{"formula": "monoclinic CoPdNi2", "sg": "P2/m, #10", "xc": "DFT-PBEsol", "electronic density of states near the Fermi level (within about 0.4 eV) [states/eV per atom]": 1.346, "near-EF spin polarization [%]": -69.55, "maximum site-projected spin moment [Bohr magnetons]": 1.778}
{"formula": "cubic NaLiZn3Te4", "sg": "P-43m, #215", "case": "superlattice period 1 + 1", "xc": "DFT-PBE", "calculated band-gap energy [eV]": 1.2}
{"formula": "orthorhombic Fe2CoPt3Ni2", "sg": "Pmm2, #25", "xc": "rSCAN", "electronic density of states near the Fermi level (within about 0.4 eV) [states/eV per atom]": 0.513, "near-EF spin polarization [%]": -45.58, "maximum site-projected spin moment [Bohr magnetons]": 3.349}
{"formula": "Sc2SeTe2", "case": "2D form, parallel bilayer, Te-on-Te stacking", "xc": "PBE+D3(BJ)", "interlayer binding energy Eb of the two sheets [J/m2]": 0.400}
{"formula": "monoclinic K2CdPbPSb", "sg": "Pm, #6", "case": "superlattice period 1 + 1", "xc": "PET-OMAD-S (machine-learned potential)", "formation energy per atom [eV atom⁻¹]": -0.2}
{"formula": "Al2LaYO6", "sg": "R32", "case": "1 + 1 superlattice", "xc": "DFT-PBEsol", "atomic volume [A^3/atom]": 10}
{"formula": "tetragonal Mg2CdAs2", "sg": "P-4m2, #115", "xc": "PBE+D3", "electronic density of states near the Fermi level (within about 0.4 eV) [states/eV per atom]": 0.166}
{"formula": "monoclinic ordered In0.5Al0.25Ga0.25N", "sg": "Pm, #6", "case": "superlattice period 1 + 1", "xc": "HSE06@PBE", "calculated band-gap energy [eV]": 2.0}
{"formula": "cubic cesium lead chloride", "sg": "Pm-3m, #221", "xc": "DFT (LDA)", "calculated band-gap energy [eV]": 1.6}
{"formula": "rhombohedral ordered MoSTe0.5Se0.5", "sg": "R3m, #160", "case": "superlattice period 1 + 1", "xc": "PBE+D3(BJ)", "atomic volume [A^3/atom]": 19}
{"formula": "Zr3Hg", "sg": "Pm-3n", "xc": "DFT-PBEsol", "electronic density of states near the Fermi level (within about 0.4 eV) [states/eV per atom]": 0.789}
{"formula": "Ga2SeS", "case": "sheet, two layers, parallel, S over Se", "xc": "PBE+D3(BJ)", "remark": "doubtful", "conduction band minimum below the vacuum level [eV]": 3.7}
{"formula": "AlInB2Sb4", "sg": "P-4m2", "case": "2 + 2 superlattice", "xc": "DFT-HSE06", "calculated band-gap energy [eV]": 0.0}
{"formula": "silver subfluoride (Ag2F)", "sg": "P-3m1, #164", "xc": "SevenNet-0 (machine-learned potential)", "formation energy per atom [eV atom⁻¹]": -0.7, "measured": "formation enthalpy = -211 kJ/mol (298.15 K)"}
{"formula": "tetragonal ordered CsSn0.5Ge0.5Br3", "sg": "P4/mmm, #123", "case": "superlattice period 1 + 1", "xc": "LAK", "remark": "doubtful: it includes the strain energy of another functional's geometry", "formation energy per atom [eV atom⁻¹]": -1.4}
{"formula": "monoclinic AlGaNP", "sg": "Pm, #6", "case": "superlattice period 3 + 3", "xc": "DFT-PBE", "average distance from Al to the nearest atom [Å]": 1.963, "average distance from Ga to the nearest atom [Å]": 2.061}
{"formula": "Cu6PdRhN2", "sg": "P4/mmm", "case": "1 + 1 superlattice", "xc": "DFT-PBE", "calculated band-gap energy [eV]": 0.0}
{"formula": "PbGeSn2S2Se2", "sg": "P4/mmm", "case": "2 + 2 superlattice", "xc": "DFT-PBE", "formation energy per atom [eV atom⁻¹]": -0.4}
{"formula": "trigonal EuCd2SbAs", "sg": "P3m1, #156", "case": "superlattice period 1 + 1", "xc": "RPBE", "maximum site-projected spin moment [Bohr magnetons]": 6.989}
{"formula": "monoclinic ordered Zr0.5Ti0.5Si0.5Ge0.5", "sg": "P21, #4", "case": "superlattice period 2 + 2", "xc": "PET-OMat-S (machine-learned potential)", "K0 [GPa]": 133}
{"formula": "tetragonal HgZnSiSe4", "sg": "I-4, #82", "xc": "PBE+D3(BJ)+U", "mh* (harmonic average over directions) [m_e]": 0.577}
{"formula": "bismuth(III) sulfide (Bi2S3)", "case": "2D form, 2L, θ = 0°, S aligned over a deeper S atom", "xc": "rev-vdW-DF2", "interlayer binding energy Eb of the two sheets [J/m2]": 0.290}
{"formula": "monoclinic ordered In0.25Ga0.25Al0.5N", "sg": "Pm, #6", "case": "superlattice period 1 + 1", "xc": "GW (G0W0 from PBE)", "calculated band-gap energy [eV]": 2.6}
{"formula": "molybdenum disulphide (MoS2)", "case": "2D form", "xc": "DFT-HSE06", "conduction band minimum below the vacuum level [eV]": 4.0}